Computed values

At the DFT-PBEsol level, a neutral niobium-site vacancy in trigonal ordered ZrTa0.5Nb0.5N2 in P3m1 (calculated in a cell of 32 atoms) shows an electronic DOS in a window of about ±0.4 eV centered on the Fermi energy of 0.329 states/eV per atom.